Computed values

formula & symmetry & system & functional & remark & result \\
\hline
Li$_2$CrO$_4$ (dilithium chromate) & R-3 & interstitial Cu atom (Cu$_{i}$) & r²SCAN & with one Li atom pushed out of its site & binding energy of one added Cu atom -1.20 eV; volume that one added Cu atom takes up -1.1 Å³ \\
Gd$_2$Si$_2$O$_7$ (gadolinium disilicate) & P-1 & interstitial Cu atom (Cu$_{i}$) & r²SCAN & may include the filling of a band & binding energy of one added Cu atom -3.75 eV \\
Li$_{10}$PbHg$_5$Sn$_4$Te$_{20}$ & I222 & interstitial Cu atom (Cu$_{i}$) & r²SCAN+rVV10 & with one Li atom pushed out of its site, may include the filling of a band & binding energy of one added Cu atom -0.39 eV \\
Al$_2$Cr$_2$WO$_{12}$ & P-1 & interstitial Cu atom (Cu$_{i}$) & r²SCAN & - & binding energy of one added Cu atom -0.44 eV; volume that one added Cu atom takes up -7.8 Å³; change of the cell's net moment with one Cu atom added 1 μB \\
Na$_7$Bi$_2$Nb$_5$O$_{21}$ & R-3 & interstitial Cu atom (Cu$_{i}$) & r²SCAN & - & binding energy of one added Cu atom -0.80 eV; volume that one added Cu atom takes up 15.8 Å³; change of the cell's net moment with one Cu atom added 1 μB \\
Na$_2$BiNbO$_6$ & R3 & interstitial Cu atom (Cu$_{i}$) & r²SCAN & - & binding energy of one added Cu atom 0.14 eV; volume that one added Cu atom takes up 20.1 Å³; change of the cell's net moment with one Cu atom added 1 μB \\
Gd2Mo3O12 & Pba2 & interstitial Cu & r²SCAN & - & binding energy of one added Cu atom -2.15 eV; volume that one added Cu atom takes up -9.8 Å³; change of the cell's net moment with one Cu atom added 1 μB \\
rhombohedral zinc orthogermanate & - & interstitial Cu atom (Cu$_{i}$) & r²SCAN & may include the filling of a band & binding energy of one added Cu atom -2.57 eV \\
Mg$_2$Sn$_3$Se$_5$S$_3$ & P2$_1$3 & interstitial Cu atom (Cu$_{i}$) & r²SCAN+rVV10 & may include the filling of a band & binding energy of one added Cu atom 0.14 eV \\
Cr2Zr2TiO12 & P-1 & interstitial Cu & r²SCAN & - & binding energy of one added Cu atom -0.20 eV; volume that one added Cu atom takes up -1.5 Å³; change of the cell's net moment with one Cu atom added 1 μB \\
Cd$_3$SnTe$_5$ & P1 & interstitial Cu atom (Cu$_{i}$) & r²SCAN+rVV10 & - & binding energy of one added Cu atom -0.55 eV; volume that one added Cu atom takes up 20.7 Å³; change of the cell's net moment with one Cu atom added 0.00 μB \\
Hg2GeTe4 & I-4 & interstitial Cu & r²SCAN+rVV10 & sensitive to the k-mesh, may include the filling of a band & binding energy of one added Cu atom -0.47 eV \\
AlVO$_4$ (aluminium orthovanadate) & C2/m & interstitial Cu atom (Cu$_{i}$) & r²SCAN & may include the filling of a band & binding energy of one added Cu atom -1.45 eV \\
NbV$_3$O$_{10}$ & P2$_1$ & interstitial Cu atom (Cu$_{i}$) & r²SCAN & - & binding energy of one added Cu atom -0.14 eV; volume that one added Cu atom takes up 11.2 Å³; change of the cell's net moment with one Cu atom added 3 μB \\
Mg$_3$In$_{36}$CrN$_{40}$ & Pm & interstitial Cu atom (Cu$_{i}$) & r²SCAN & may include the filling of a band & binding energy of one added Cu atom -1.29 eV \\
Gd$_4$Cr$_4$SiO$_{20}$ & I4$_1$/a & interstitial Cu atom (Cu$_{i}$) & r²SCAN & - & binding energy of one added Cu atom -0.08 eV; volume that one added Cu atom takes up -7.3 Å³; change of the cell's net moment with one Cu atom added 1 μB \\
KZr2V3O12 & R-3c & interstitial Cu & r²SCAN & - & binding energy of one added Cu atom -1.75 eV; volume that one added Cu atom takes up -7.0 Å³; change of the cell's net moment with one Cu atom added 1 μB \\
In4Se5S & I-4m2 & interstitial Cu & r²SCAN+rVV10 & may include the filling of a band & binding energy of one added Cu atom -0.14 eV \\
In$_2$S$_3$ (diindium trisulfide) & I4$_1$/amd & interstitial Cu atom (Cu$_{i}$) & r²SCAN+rVV10 & may include the filling of a band & binding energy of one added Cu atom -0.11 eV \\
Rb$_8$Hg$_4$InVSi$_2$Te$_{16}$ & P-42m & interstitial Cu atom (Cu$_{i}$) & r²SCAN+rVV10 & - & binding energy of one added Cu atom 0.13 eV; volume that one added Cu atom takes up 10.0 Å³; change of the cell's net moment with one Cu atom added 1 μB \\
CaBi2O6 & P-31m & interstitial Cu & r²SCAN & may include the filling of a band & binding energy of one added Cu atom -0.32 eV \\
Na$_2$TeO$_4$ (sodium tellurate(VI)) & Pbcn & interstitial Cu atom (Cu$_{i}$) & revTPSS & in a cell of 28 atoms & binding energy of one added Cu atom -1.37 eV; volume that one added Cu atom takes up 3.8 Å³ \\
In$_{34}$WN$_{36}$ & P3 & interstitial Cu atom (Cu$_{i}$) & r²SCAN & may include the filling of a band & binding energy of one added Cu atom 0.41 eV \\
Rb$_2$Li$_2$HfTe$_4$ & C222 & interstitial Cu atom (Cu$_{i}$) & r²SCAN+rVV10 & with one Li atom pushed out of its site, may include the filling of a band & binding energy of one added Cu atom -1.37 eV \\